Computed values

MgSiV2O8 (space group Amm2) by GGA-PBEsol (remark: doubtful: it includes the strain energy of another functional's geometry) -> energy of formation -2.33 eV/atom
SnHg2SeTe2 (space group P-3m1) by LDA -> density of states within about 0.2 eV of the Fermi level 0.265 states/eV per atom
Cs2AgBiIBr5 (space group I4mm) by PET-OMat-S (machine-learned potential) -> volume 39.2 Å³/atom
Bi4Se3 (space group R-3m) by GGA-PBEsol -> lattice constant a 4.265 Å, lattice constant c 39.47 Å, density 8.596 g/cm³, mean distance to the nearest neighbour 2.951 Å; vs expt.: a = 4.27, c = 39.9 Å (single crystal)
Cu2O (space group Pn-3m), +4.5% shear strain between [001] and [110] by rigid-ion Morse (force field) -> lowest optical phonon at the zone centre (negative if imaginary) -39.39 cm⁻¹
ordered W0.75Mo0.25Se2 (space group P-6m2), constrained to the W3MoS8 lattice by GGA-PBEsol -> calculated smallest direct gap 1.444 eV
NbAl (space group R-3m) by LDA -> volume 16.6 Å³/atom
Mg2Zn3O5 (space group Imm2) by MACE-MPA-0 (machine-learned potential) -> shear modulus (Hill average) 43.34 GPa, Young's modulus (Hill average) 116.3 GPa
Au3Ag2Sn (space group C2/m) by PET-MAD-S 1.6 (machine-learned potential) -> volume 18.7 Å³/atom
ordered W0.75Mo0.25O3 (space group Pmm2), (100) in-plane biaxial strain of +1.5%, no out-of-plane cell relaxation by GGA-PBEsol -> mean distance to the nearest neighbour 1.832 Å, shortest distance from O to its first shell of neighbours 1.717 Å, longest distance from O to its first shell of neighbours 1.915 Å
Ag5CuSn2 (space group Pm) by SevenNet-0 (machine-learned potential) -> energy of formation 0.00 eV/atom
TiPtPd2Si4 (space group Pm) by PET-OMAD-S (machine-learned potential) -> shear modulus (Hill average) 42.82 GPa, Young's modulus (Hill average) 117.0 GPa